Calculated properties

| compound | system | functional | ground-state Bader charge of O [e] | Q$_{Bader}$ of O (final state, incl. core-hole charge) [e] | Bader electron gain ΔN of the adsorbate in response to core ionization (overestimates the transferred charge) |
|---|---|---|---|---|---|
| clean ($\bar{1}$11)-oriented monoclinic HfO$_2$ surface | O atom (bonded to C and Si, and to Hf of the surface) of intact adsorbed SiMe3(OMe), adsorbate coverage of 0.76 per nm² | r2SCAN on r2SCAN+rVV10 geometries | -1.38 | -0.81 | 0.13 |